Calculated properties

formula & symmetry & case & theory & remark & result \\
\hline
TeZn & F$\bar{4}$3m, cubic & Mg replacing Zn at the coherent twin interface with (111) twin plane, a rotation twin, charge 0 & HSE06 on r2SCAN geometries & not checked against measurements & segregation energy at the site closest to the fault plane (negative = bound) -0.011 eV \\
Cu & Fm$\bar{3}$m, cubic & substitutional Mg on the Cu site at the (111) extrinsic stacking fault & RPBE on r2SCAN geometries & not checked against measurements & segregation energy at the site closest to the fault plane (negative = bound) -0.022 eV; segregation energy at the lowest-energy site near the fault (negative = bound) -0.026 eV \\